compound; case; theory; remark; result
the reaction ZnF* + H* → Zn* + HF* on Mo(110); -; r2SCAN+rVV10//rev-vdW-DF2; this method puts whole depositions too far uphill; reaction energy (each species adsorbed separately) 1.50 eV
amorphous Al2O3 with 7.2 OH per nm²; "reaction [C2H3O2]* + MoCp2H2 → H* + [C2H3O2]MoH(C5H5)2* (MoCp2H2 = bis(cyclopentadienyl)dihydridomolybdenum) at a full inhibitor layer of acetic acid (bound by AcOH + OH* → C2H3O2* + H2O; 5.4 per nm²), less one molecule per cell,, 1.11 nm² cell"; HSE06-D3(BJ)//r2SCAN+rVV10; "not checked against measurements; one patch of a glass that a learned potential made; the reference layer relaxed to a lower form; the slab has a lower form"; reaction energy (from the separated reactants to the adsorbed products) 1.20 eV
amorphous HfO2 with 6.7 OH/nm²; "reaction Hf(NMe2)4 → HfC8H24N4(H)* (in which the surface's O-H bond parts, with what it took from the surface in brackets; Hf(NMe2)4 = tetrakis(dimethylamido)hafnium) at a full inhibitor layer of iodoethane (bound by EtI → C2H5* + I*; 1.7 per nm²), slab cell with a surface area of 1.19 nm²"; ωB97M-V//r2SCAN+rVV10; "not checked against measurements; one patch of a glass that a learned potential made; other bonds change too"; reaction energy (from the separated reactants to the adsorbed products) -2.32 eV
step Ir(CH2CHCH2)* + H* ⟶ CH3CHCH2* + Ir* on the Ir(111) slab; -; optB88-vdW//rev-vdW-DF2; this method puts whole depositions too far uphill; reaction energy (each species adsorbed separately) 0.86 eV
bare ruthenium(0001); "reaction [CH3O3S]* + HfCl4 → Cl* + [CH3O3S]HfCl3* at a full inhibitor layer of methanesulfonic acid (bound by MeSO3H → CH3SO3* + ½ H2; 5.7 per nm²), slab cell with a surface area of 1.57 nm²"; rev-vdW-DF2//r2SCAN+rVV10; not checked against measurements; reaction energy (from the separated reactants to the adsorbed products) -0.86 eV
organosilicate glass (SiCOH) with CH3/Si = 2/3 (Si27C18O45H54 model); reaction Si-O + NH3 → Si-NH2 + H-O of one molecule with one Si-O bond, a single 1.64 Å bond, picked for its low TS energy, between the attacked Si (bound to 3 O, 1 C) and the leaving O (bound to 2 Si, bond angle 130°); r2SCAN on r2SCAN+rVV10 geometries; "the same calculation in r2SCAN+rVV10 missed its lab check on reaction energies; the glass is a bond-switching model"; reaction energy (from the free gas and the empty glass, negative if favourable) 0.38 eV
reaction Cu(acac)* → Cu(CH3C(O)CHC(CH2)O)* + H* on Cu(111); acac: acetylacetonate; optB88-vdW//rev-vdW-DF2; this method puts whole depositions too far uphill; reaction energy (each species adsorbed separately) 0.66 eV
the reaction Al(dmap)(CH3)* → Al(CH3)* + dmap* on Al/Ni-terminated NiAl(110); dmap: 1-dimethylamino-2-propoxide; r2SCAN+rVV10//rev-vdW-DF2; this method puts whole depositions too far uphill; reaction energy (each species adsorbed separately) 0.78 eV
CH2NH2(ads) → CHNH2(ads) + H(ads) on Ni-terminated δ-Ni2Si(100) (axes b < a < c); -; RPBE//rev-vdW-DF2; not checked against measurements; reaction energy (each species adsorbed separately) 0.45 eV
SiICH2CHCH2* → CH2CHCH2* + SiI* reaction on silicon-terminated IrSi(011) (axes b < a < c); -; RPBE//rev-vdW-DF2; "not checked against measurements; an adsorbate has partly split"; reaction energy (each species adsorbed separately) 0.18 eV
amorphous SiO2 dried to 1.4 free OH per nm², with strained Si atoms exposed; reaction O-H* + AsH3 → O-AsH2* + H2, slab cell with a surface area of 1.45 nm²; ωB97M-V//r2SCAN+rVV10; "not checked against measurements; one patch of a glass that a learned potential made; the slab has a lower form"; "reaction energy (from the separated reactants to the adsorbed products) 0.15 eV; reaction energy (from the separated reactants to the separated products) 0.19 eV; desorption energy of the gaseous product 0.04 eV"
H-terminated Si(111) with one H per top-layer Si atom; "etch step (*Si)2SiBr2 + Br(g) → (*Si)SiBr3 + *Si• (Br• breaking the Si-Si back bond; once the site has reacted with 1 HBr), A = 1.15 nm² per surface cell"; r2SCAN+rVV10; "not checked against measurements; the path was followed in a higher electronic state; without the halogen atom's spin-orbit coupling"; reaction energy (from the separated reactants to the product) -1.12 eV
NH2* + O* → NH* + OH* step on the (100) surface of TiN with mixed N/Ti termination; -; RPBE//rev-vdW-DF2; not checked against measurements; reaction energy (each species adsorbed separately) 0.68 eV
H-covered GaN(0001), with one Mg atom in the nearest like top site that isn't bonded to the site; reaction H* + H* → H2(g) (recombinative desorption) at two neighbouring top atoms (Ga-H and Ga-H), 0.75 ML H coverage, 1.05 nm² surface cell; r2SCAN+rVV10; "not checked against measurements; other bonds change too; the surface rearranged as it relaxed"; "reaction energy (to the separated products) 0.27 eV; reaction energy (to the adsorbed products, before desorption) 0.07 eV; desorption energy of the gaseous product 0.21 eV"
W(110) + 0.9 Br nm⁻² (terrace); etch step *WBr + *Br → WBr2(g) (the W is an adatom, and takes Br from the terrace), A = 1.13 nm² per surface cell; rev-vdW-DF2//r2SCAN+rVV10; "not checked against measurements; the initial surface has a lower form"; reaction energy (to the adsorbed products, before desorption) -0.16 eV
amorphous Si3N4 with 4.3×10¹⁴ cm⁻² NH2 and 4.3×10¹⁴ cm⁻² NH; "reaction [C5H7O2]* + Ru(chd)(CO)3 → [C5H7O2]Ru(chd)(CO)2* + CO (Ru(chd)(CO)3 = tricarbonyl(1,3-cyclohexadiene)ruthenium) at a full inhibitor layer of acetylacetone (enol) (bound by Hacac + NH2* → C5H7O2* + NH3; 3.4 per nm²), less one molecule per cell,, slab cell with a surface area of 1.16 nm²"; ωB97M-V//r2SCAN+rVV10; "not checked against measurements; its edge-sharing tetrahedra may be unusually reactive; one patch of a glass that a learned potential made; the separated products may be too high; the slab has a lower form"; reaction energy (from the separated reactants to the separated products) 0.56 eV
MoOBr2* → MoBr2* + O* on the Si-terminated (10-11) surface of hexagonal MoSi2; -; r2SCAN+rVV10//rev-vdW-DF2; this method puts whole depositions too far uphill; reaction energy (each species adsorbed separately) 0.06 eV
*C2H5 + *O → *CH3CH + *OH on Rh(211); -; r2SCAN+rVV10//rev-vdW-DF2; "not checked against measurements; the slab's lower magnetic state isn't used"; reaction energy (each species adsorbed separately) -0.36 eV
decomposition of adsorbed SiH(CH3)3 to adsorbed SiH(CH3)2 and adsorbed CH3 on the Co(0001) surface; -; RPBE//rev-vdW-DF2; not checked against measurements; reaction energy (each species adsorbed separately) -0.32 eV
bare C54-TiSi2(001) slab; "reaction Hf(OiPr)4 → Hf(OiPr)3* + OiPr* (with further changes of bonds; Hf(OiPr)4 = tetraisopropoxohafnium), slab cell with a surface area of 1.57 nm²"; optB88-vdW//r2SCAN+rVV10; "not checked against measurements; other bonds change too; the slab has a lower form"; reaction energy (from the separated reactants to the adsorbed products) -3.86 eV
Ru(C2H4)F4* → RuF4* + C2H4* on Al-terminated RuAl(100); -; RPBE//rev-vdW-DF2; this method puts whole depositions too far uphill; reaction energy (each species adsorbed separately) 0.20 eV
hydrogen-passivated silicon (001) surface with 2×1 periodicity; reaction H* + H* → H2(g) (recombinative desorption) at facing atoms of two dimer rows (Ge-H and Ge-H), lateral cell area of 2.36 nm²; HSE06-D3(BJ)//r2SCAN+rVV10; "not checked against measurements; the path was followed in a higher electronic state"; "reaction energy (to the adsorbed products, before desorption) 1.74 eV; desorption energy of the gaseous product 0.07 eV"
TiBr4* + AlI3* → AlBrI3* + TiBr3* on Al3Ti(110) (Al termination); -; r2SCAN+rVV10//rev-vdW-DF2; "this method puts whole depositions too far uphill; may include the slab's own magnetism; the program warned about an electronic state"; reaction energy (each species adsorbed separately) 1.09 eV